DFT results

Cu2NpCl6 (P21/c, #14) by HSE06 hybrid DFT → calculated smallest valence-to-conduction band separation at the same k-point 2.27 eV
LiCu2Ge (Fm-3m, #225) by r2SCAN meta-GGA → 450 nm reflectance 40 %, 550 nm reflectance 12 %, 633 nm reflectance 80 %, 650 nm reflectance 84 %
Co4Ni15Zn (P4/mmm) by r2SCAN meta-GGA → m(Zn) -0.04 μ_B
Bi2TeI (R-3m, #166) by r2SCAN+rVV10 → electron effective mass m* 0.11 m_e
Sr8NiIn2 (C2/m, #12) by r2SCAN meta-GGA → D(EF) 0.62 per eV per atom
Rh2InP (Pmmn) by r2SCAN meta-GGA → mean Bader effective charge QB of Rh -0.33 e, mean Bader effective charge QB of In 0.58 e, mean Bader effective charge QB of P 0.09 e
Ag2Au4Zn5 (P2/m, #10) by r2SCAN meta-GGA → D(EF) 0.24 per eV per atom
Fe5Pd7 (C2/m) by r2SCAN meta-GGA → heat of formation -0.11 eV/atom
K2AgUCl8 (P2/m, #10) by r2SCAN+U → depth of the other spin channel's band edge below the valence band maximum 0.01 eV, E_CBM(opposite spin) − E_CBM 0.48 eV
ZrB (Pnma) by r2SCAN meta-GGA → Vzz at the Zr nucleus 7.29 ×10²¹ V/m², EFG asymmetry parameter η at the Zr site 0.40, absolute value of eQV_zz/h at the zirconium nucleus 31.0 MHz, highest ν_NQR(Zr) 9.04 MHz, Vzz at the B nucleus -0.33 ×10²¹ V/m², EFG asymmetry parameter η at the B site 0.36
Na4Li2SnO5 (I4mm, #107) by r2SCAN meta-GGA → ΔE_hull 25 meV per atom, crystal binding energy relative to isolated atoms 3.85 eV/atom, crystal density 3.68 g/cm³, energy of formation including the spin-orbit interaction -1.770 eV/atom
C10H10MnN8O6 (P-1, #2) by r2SCAN+rVV10 → volume per atom 9.7 Å^3/atom
LiSrGe2 (Pnma, #62) by r2SCAN meta-GGA → colour parameter L* 65, CIE 1976 a* coordinate 4, CIELAB b* -4, C* value in CIELAB color space 6
Sr4Pd3Sn (Pmm2, #25) by r2SCAN meta-GGA (remark: metallic, and in good metals electrons carry most of the heat) → ratio of bulk to shear moduli (K/G) 2.54, speed of sound (longitudinal) 3.19 km s⁻¹, transverse speed of sound 1.62 km s⁻¹, Debye velocity 1.81 km s⁻¹, ΘD 175 K, minimum phonon thermal conductivity 0.37 W/(m K)
BiNiSe (Pmn21) by r2SCAN meta-GGA → shear elastic modulus 39.9 GPa, Young's modulus 103 GPa, Poisson's ratio (μ) 0.29, crystal density 9.22 g/cm³, modulus of hydrostatic compression 81.7 GPa, elastic anisotropy index Aᵁ 0.09
CaLaPt2P2 (P-3m1, #164) by r2SCAN meta-GGA → absolute value of eQV_zz/h at the lanthanum nucleus 17.5 MHz, highest ν_NQR(La) 3.76 MHz, Vzz at the P nucleus -4.63 ×10²¹ V/m², EFG asymmetry parameter η at the P site 0.00
Tl3TiSb3S8 (R-3m, #166) by r2SCAN+rVV10 → volume per atom 25.7 Å^3/atom
NbMoAl6 (P4/mmm, #123) by r2SCAN meta-GGA → D(EF) 0.11 per eV per atom
Ca2Au4AlSi3 (P-4m2, #115) by r2SCAN meta-GGA → absolute value of eQV_zz/h at the aluminum nucleus 6.16 MHz, highest ν_NQR(Al) 1.85 MHz
CuIn5Te8 (C2, #5) by r2SCAN+rVV10 → splitting of the top two valence bands 0.01 eV
Y4In3Te8 (C2/m, #12) by r2SCAN+rVV10 → electron occupation of the 4d subshell per yttrium atom 1.8, electron occupation of the 5s subshell per indium atom 1.7, centre of gravity of the occupied In 5s states with respect to the Fermi energy -3.94 eV, electron occupation of the 5p subshell per indium atom 1.4, electron occupation of the 5s subshell per tellurium atom 1.7, centre of gravity of the occupied Te 5s states with respect to the Fermi energy -11.61 eV
Bi5Al3Cl12 (R-3c, #167) by r2SCAN+rVV10 → heat of formation -1.34 eV/atom
InCrO4F (C2/m, #12) by r2SCAN + spin-orbit coupling → valence-band spin splitting 0.00 meV, valence-band spin-splitting strength αv 0.00 eV Å, spin-orbit-induced spin splitting in the conduction band 0.00 meV, spin-splitting coefficient αCB 0.00 eV Å
HgGa2Se2S2 (C2, #5) by r2SCAN+rVV10 shifted to the HSE06 gap → calculated absorption edge offset above Eg 0.11 eV, threshold energy for direct absorption of 10 per micrometer 3.24 eV, direct contribution to the absorption coefficient at 589 nm 0.00 per μm, ideal solar cell efficiency η (thickness L = 0.5 μm, direct absorption) 16.2 %